{"compound": "ZrO2", "space_group": "Pca2_1, orthorhombic", "system": "(100) facet, 10.5 Å thick film", "method": "HSE06@PBE", "IP [eV]": 8.54}
{"compound": "wurtzite MgO", "space_group": "P63mc", "system": "(10-10) surface, 11.4 Å film", "method": "PBEsol", "IP [eV]": 5.47, "measured": "MgO (Fm-3m): ionisation energy 6.7 eV (MIES)"}
{"compound": "GeSiN2O", "space_group": "Cc, monoclinic", "system": "(010) facet, 11.3 Å thick film", "method": "LDA", "IP [eV]": 6.80}
{"compound": "rock-salt MgSe", "space_group": "Fm-3m", "system": "(110) surface, 7.8 Å film", "method": "PBE", "IP [eV]": 5.14}
{"compound": "ordered InTe0.5Se0.5", "space_group": "C2/m, monoclinic", "system": "sheet, layer count 2", "method": "LDA", "IP [eV]": 5.32}
{"compound": "beta-KBiS2", "system": "(11-20) facet, 6.2 Å thick film", "method": "PBE", "IP [eV]": 4.26}
{"compound": "Cs2PtH6", "space_group": "Fm-3m", "system": "(110) surface, 6.3 Å film", "method": "PBEsol", "IP [eV]": 5.07}
{"compound": "rock-salt AgCl", "space_group": "Fm-3m", "system": "(001) surface, 11.2 Å film", "method": "PBE", "IP [eV]": 5.61, "measured": "AgCl (Fm-3m): ionisation energy 7.55 eV (UPS)"}
{"compound": "SnPtS2Se2", "space_group": "Pm, monoclinic", "system": "sheet, layer count 3", "method": "PBEsol", "remark": "doubtful", "IP [eV]": 5.87}
{"compound": "MgGeN2", "space_group": "P3m1, trigonal", "system": "(11-20) facet, 9.7 Å thick film", "method": "r2SCAN+D3(BJ)", "IP [eV]": 4.96}
{"compound": "YInTeSe", "space_group": "R3m, rhombohedral", "system": "(11-20) facet, 6.3 Å thick film", "method": "LDA", "IP [eV]": 4.47}
{"compound": "Cs2SeBr6", "space_group": "Fm-3m, cubic", "system": "(111) facet, 18.5 Å thick film", "method": "PBEsol", "IP [eV]": 6.13}
{"compound": "TlGaAlP3", "space_group": "Imm2, orthorhombic", "system": "(010) facet, 4.0 Å thick film", "method": "vdW-DF-cx", "IP [eV]": 5.36}
{"compound": "InAlPAs", "space_group": "Cc, monoclinic", "system": "(010) facet, 12.2 Å thick film", "method": "RPBE", "IP [eV]": 5.22}
{"compound": "WSTe", "space_group": "P-3m1", "system": "sheet, 3 layers", "method": "LDA", "remark": "doubtful", "IP [eV]": 5.19}
{"compound": "beta-Ge3N4", "system": "(0001) facet, 7.8 Å thick film", "method": "WC", "IP [eV]": 5.97}